1. orthorhombic Cd₂ScIn₅O₁₀F₂ (I2₁2₁2₁, #24): r²SCAN+rVV10 density 6.55 g/cm3, E_hull (compound itself excluded from the hull) 52 meV atom⁻¹, cohesive energy Ec 4.67 eV/atom
2. Sr3P2H4 (C2/m): r²SCAN+rVV10 density 3.13 g/cm3, cohesive energy Ec 3.28 eV/atom
3. orthorhombic AgTaMo₂S₆ (silver tantalum molybdenum sulfide) (Cmc2₁, #36): r²SCAN+rVV10 density 5.74 g/cm3, E_hull (compound itself excluded from the hull) 15 meV atom⁻¹, cohesive energy Ec 5.14 eV/atom
4. BaSiTeSe2 (Pnma): r2SCAN density 4.99 g/cm3, E_hull (compound itself excluded from the hull) 78 meV atom⁻¹, cohesive energy Ec 3.96 eV/atom